## HCOOH adsorbed on Ru(0001) with a precoverage of 2.0 CH2CHCHCH2 nm⁻², cell cross-section 1.02 nm^2
rev-vdW-DF2 results
remark: this method missed its lab check on clean surfaces
E_ads (negative if bound): -0.84 eV
ΔE_ads relative to the clean surface (positive = weaker adsorption): 0.01 eV